Calculated properties

## Ga3Al3N5P (space group P3m1), silicon substitutional on gallium (site 2 of 3), sublattice concentration 1/9
PET-OMat-S (machine-learned potential) results
substitutional energy: 0.3 eV

## Ru5Ir (space group R32), platinum substitutional on iridium, sublattice concentration 1/4
PET-OMat-S (machine-learned potential) results
substitutional energy: 0.3 eV

## ZrTi3Si8 (space group Amm2), aluminum substitutional on silicon (next to 2 Si, 4 Ti and 2 Zr), sublattice concentration 1/24
PBEsol results
substitutional energy: 0.4 eV

## BiSb3Te6, I substituting for Te (site 2 of 6) in a sheet, 1 in 12
r2SCAN results
remark: doubtful: it includes the strain energy of another functional's geometry
substitutional energy: 0.3 eV

## SmMn2Si2 (space group I4/mmm), arsenic substitutional on silicon, sublattice concentration 1/10
MACE-MPA-0 (machine-learned potential) results
substitutional energy: -0.1 eV

## C15 MgZn2, titanium substitutional on magnesium, sublattice concentration 1/8
PET-MAD-S 1.6 (machine-learned potential) results
substitutional energy: -0.2 eV

## Cs6OCl4 (space group R-3c), Te substituting for Cl (8-fold site), 1 in 16
MACE-MPA-0 (machine-learned potential) results
substitutional energy: 2.0 eV

## luzonite AlGa3As4, cadmium substitutional on gallium, sublattice concentration 1/12
PET-OMAD-S (machine-learned potential) results
substitutional energy: 0.9 eV

## Mg3ZnO4 (space group Pm-3m), lithium substitutional on zinc, sublattice concentration 1/4
MACE-MPA-0 (machine-learned potential) results
substitutional energy: -0.8 eV

## MgZnO2 (space group P4/mmm), antimony substitutional on zinc, +3% (001) epitaxial strain, dopant fraction 1/8
MACE-MPA-0+D3(BJ) (machine-learned potential) results
substitutional energy: 3.4 eV

## Ti2CN (space group R-3m), B substituting for C, 1 in 7
MACE-MPA-0 (machine-learned potential) results
substitutional energy: 1.1 eV

## CoNiSi4 (space group R-3m), In substituting for Si (10-fold site), 1 in 16
MACE-MPA-0 (machine-learned potential) results
substitutional energy: 1.6 eV

## aluminum diboride (space group P6/mmm), zinc substitutional on aluminum, sublattice concentration 1/18
PBEsol results
substitutional energy: 0.9 eV

## stannite copper cadmium tin selenide, antimony substitutional on tin, sublattice concentration 1/4
TPSS results
remark: doubtful: it includes the strain energy of another functional's geometry
substitutional energy: 1.1 eV

## WSnSe4 (space group P-6m2), chromium substitutional on tungsten, sublattice concentration 1/4
rev-vdW-DF2 results
remark: doubtful
substitutional energy: 0.5 eV

## Ti4CN3 (space group P4/mmm), oxygen substitutional on nitrogen (site 2 of 2), sublattice concentration 1/12
PBE results
substitutional energy: -1.8 eV